Computed values

[DFT-r2SCAN] filled skutterudite Fe4UP12: Fe–P nearest-neighbor distance = 2.22 Å, U–P nearest-neighbor distance = 2.95 Å
[DFT-r2SCAN] silver palladium fluoride AgPdF6 in P-1: Pd–F nearest-neighbor distance = 1.89 Å, Ag–F nearest-neighbor distance = 2.08 Å